Q: What does r2SCAN+rVV10 give for an interstitial arsenic atom (As_i) in stibnite antimony trisulfide?
A: The As–S nearest-neighbour bond length for charge +5 is 2.17 Å, the As–S nearest-neighbour bond length for charge +3 is 2.19 Å, the As–S nearest-neighbour bond length for charge +1 is 2.23 Å, the As–S nearest-neighbour bond length for charge -1 is 2.18 Å and the As–S nearest-neighbour bond length for charge -3 is 2.25 Å.